Computed values

zinc fluoride (ZnF₂) in Fm3̄m by GGA-PBE → total energy with respect to the rutile-type structure 140.6 meV per atom
rhodium oxide (RhO₂) in Fm3̄m by MACE-MPA-0 (machine-learned potential) → total energy with respect to the rutile-type structure 285.7 meV per atom
ruthenium oxide (RuO₂) in Pa3̄ by DFT-LDA (remark: doubtful: it includes the strain energy of another functional's geometry) → total energy with respect to the rutile-type structure 28.77 meV per atom
anatase TiO2 in I41/amd by Buckingham (force field) → total energy with respect to the rutile-type structure 101.1 meV per atom
pyrite-type MgF₂ by GGA-PBE (remark: doubtful: it includes the strain energy of another functional's geometry) → total energy with respect to the rutile-type structure 66.64 meV per atom
tin oxide (SnO₂) in P3₂21 by GGA-PBEsol (remark: doubtful: it includes the strain energy of another functional's geometry) → total energy with respect to the rutile-type structure 393.6 meV per atom
γ-MgH₂ in Pbcn, starting space group Pbcn by LDA (VWN) (remark: doubtful: it includes the strain energy of another functional's geometry) → total energy with respect to the rutile-type structure -2.58 meV per atom
GeO₂ in P3̄m1 by PBE+D3(BJ) → total energy with respect to the rutile-type structure 141.9 meV per atom